Calculated properties

Formula	Space group	Case	Functional	Theoretical energy band gap [eV]
Hg2AgInSe4	I-42m	-	HSE06	0.34
HfPb2GeO8	Pmmm	on the lattice of HfSn2GeO8	HSE06	2.26
Y3AlN4	R-3m	-	HSE06	1.34
Ta3Ti2W	Cmmm, #65	-	HSE06	0.00
BaInO8Rh3Sr	R3m, #160	-	HSE06	3.07
CrCu2O4Sc	C2/m, #12	-	HSE06	3.41
AuBaGaSr	R3m, #160	-	PBEsol	0.00
CdInPS	R3m, #160	-	r2SCAN	1.15